DFT results

According to r2SCAN, MgHfRhPt (F-43m) (remark: elastically unstable) has a volumetric mass density of 12.7 g/cm3.

At the r2SCAN level, K2OsO2(OH)4 (I4/mmm) shows a volumetric mass density of 4.41 g/cm3.

At the r2SCAN level, Sr2AgGa4Al3 (#115) shows a volumetric mass density of 5.00 g/cm3.

According to r2SCAN, Ca8RhPt2 (Cm) has a volumetric mass density of 4.14 g/cm3.

According to r2SCAN, TiOsSi (#46) has a volumetric mass density of 10.4 g/cm3.

At the r2SCAN level, Ag3ZrF7 (#8) shows a volumetric mass density of 5.69 g/cm3.

At the r2SCAN level, AuRuF6 (#148) (remark: elastically unstable) shows a volumetric mass density of 5.89 g/cm3.

According to r2SCAN, Pt9Si2Sb (#123) has a volumetric mass density of 17.5 g/cm3.